Computed values

Within r²SCAN, O at the Σ19 symmetric tilt GB with boundary plane (116) and tilt axis [1$\bar{1}$0] in bcc W (interstitial, 3.23 solute atoms per nm²) is found to have a smallest distance between an oxygen atom and any tungsten atom of 2.03 Å, a Bader charge on the oxygen solute of -1.27 e and an expansion normal to the boundary relative to the clean boundary of 0.23 Å.